Within DFT (PBEsol), Pt_Ir in IrCoCu2Al6 [#156] (on 1 of 4 sublattice sites) is found to have a density of states within about 0.4 eV of the Fermi energy of 0.270 states/eV per atom.
VRu2Si [#131] was studied in optB88-vdW, where its density of states within about 0.4 eV of the Fermi energy equals 0.770 states/eV per atom, its spin polarization near the Fermi level equals 17.06 % and its maximum local spin moment equals 0.517 μB.
Within DFT (r2SCAN), Pt_Ni in Fe3Ni [#223] (12.5% Pt-doped) is found to have a density of states within about 0.4 eV of the Fermi energy of 0.587 states/eV per atom, a spin polarization near the Fermi level of -56.02 %, a total spin magnetic moment of the cell of 72.68 μB and a maximum local spin moment of 2.865 μB.
CaRu2P2 [I4/mmm] was studied in DFT (PBEsol), where its density of states within about 0.4 eV of the Fermi energy equals 0.319 states/eV per atom.
Ni3AgAl4 [P4/mmm] was studied in BEEF-vdW, where its density of states within about 0.4 eV of the Fermi energy equals 0.351 states/eV per atom.
SrLaSi4 [#119] was studied in hybrid DFT (HSE06), where its density of states within about 0.4 eV of the Fermi energy equals 0.251 states/eV per atom.
Within DFT (r2SCAN), Ca_Mg (site 2 of 3) in Mg6LaCu2 [#123] (on 1 of 24 sublattice sites) is found to have a density of states within about 0.4 eV of the Fermi energy of 0.521 states/eV per atom.
Zr4N3 [P-1] was studied in DFT (PBEsol), where its density of states within about 0.4 eV of the Fermi energy equals 0.369 states/eV per atom.
Sb_Ga^{0} in GaBAsSb [#25] (supercell of 32 atoms) was studied in vdW-DF-C09, where its density of states within about 0.4 eV of the Fermi energy equals 0.164 states/eV per atom.
Zr_Ti (site 6 of 6) in Magnéli phase Ti5O9 (on 1 of 10 sublattice sites) was studied in DFT (PBEsol), where its density of states within about 0.4 eV of the Fermi energy equals 0.566 states/eV per atom, its spin polarization near the Fermi level equals 10.47 %, its total spin magnetic moment of the cell equals 0.945 μB and its maximum local spin moment equals 0.175 μB.
Within DFT (PBEsol), Ag2Cu2Al [#156] is found to have a density of states within about 0.4 eV of the Fermi energy of 0.274 states/eV per atom.
Mo_W^{0} (next to 6 Nb and 2 W) in Nb3W3Mo2 [#166] (supercell of 32 atoms) was studied in MS0, where its density of states within about 0.4 eV of the Fermi energy equals 0.536 states/eV per atom.
Within DFT (r2SCAN), As_Si in Zr3SiC [#63] (16.7% As-doped) is found to have a density of states within about 0.4 eV of the Fermi energy of 0.538 states/eV per atom.
Re_Si in B2 RuSi (on 1 of 16 sublattice sites) was studied in DFT (r2SCAN), where its density of states within about 0.4 eV of the Fermi energy equals 0.201 states/eV per atom, its spin polarization near the Fermi level equals 10.27 %, its total spin magnetic moment of the cell equals 2.308 μB and its maximum local spin moment equals 1.507 μB.
Within r2SCAN+rVV10, a neutral Pd vacancy in PdGeTe [P213] (24-atom cell) is found to have a density of states within about 0.4 eV of the Fermi energy of 0.326 states/eV per atom.
Cd_Al in CrCuAl [#129] (on 1 of 8 sublattice sites) was studied in DFT (PBEsol), where its density of states within about 0.4 eV of the Fermi energy equals 0.476 states/eV per atom.
Within DFT (r2SCAN), La3ZrSb5 [#193] is found to have a density of states within about 0.4 eV of the Fermi energy of 0.313 states/eV per atom.
Mo_Co^{0} in Mo4Co3 [#65] (supercell of 28 atoms) was studied in DFT (PBEsol), where its density of states within about 0.4 eV of the Fermi energy equals 1.066 states/eV per atom.
V_C^{0} (next to 3 Hf and 3 Ta) in Hf3Ta4NbC8 [#10] (supercell of 32 atoms) was studied in BEEF-vdW, where its density of states within about 0.4 eV of the Fermi energy equals 0.311 states/eV per atom.
Within hybrid DFT (HSE06), Mg3Y3Ag2Zn [P31m] is found to have a density of states within about 0.4 eV of the Fermi energy of 0.600 states/eV per atom.
Within DFT (PBEsol), Pt3Ag3Te8 [#166] is found to have a density of states within about 0.4 eV of the Fermi energy of 0.524 states/eV per atom.
Sb_Mo in ordered W0.5Mo0.5O2 [#12] (on 1 of 6 sublattice sites) was studied in r2SCAN+SOC, where its density of states within about 0.4 eV of the Fermi energy equals 0.297 states/eV per atom.
Within DFT (r2SCAN), S_P in PdP3 [#204] (on 1 of 24 sublattice sites) is found to have a density of states within about 0.4 eV of the Fermi energy of 0.361 states/eV per atom.
Within BEEF-vdW, Sn_Ga in Ta2MoGa [#123] (on 1 of 8 sublattice sites) is found to have a density of states within about 0.4 eV of the Fermi energy of 0.603 states/eV per atom.